{"compound": "Pb2TiHfO6", "space_group": "P4/mmm", "method": "PBEsol", "remark": "doubtful", "density [g/cm³]": 9.410}
{"compound": "InGaSe2", "space_group": "P-3m1", "system": "-2.4% biaxial strain in the (0001) plane", "method": "LDA", "hole mass (harmonic mean over directions) [m_e]": 0.217, "energy relative to the unstrained cell [meV/atom]": 10.42, "mean in-plane stress, positive in tension [GPa]": -2.695}